Computed values

| Compound | Space group | System | Theory | Remark | Lowest-lying phonon scattering resonance frequency, phase-shift derived, sharp or broad [THz] |
|---|---|---|---|---|---|
| Ga1 In1 O4 Zn1 | R3m, #160 | Na incorporated on the In sublattice, ordered model, neutral | HSE06 (partly with r2SCAN force constants) + T-matrix | not checked against measurements; the real, disordered material conducts heat much less well | 2.6 |
| 3C-SiC | - | Fe at an interstitial site, neutral, 2 unpaired electrons | PBEsol (partly with r2SCAN force constants) + T-matrix | not checked against measurements; leaves out scattering by the defect's spin or reorientation; from a small supercell, whose images affect the defect strongly; the force constants are rough | 5.3 |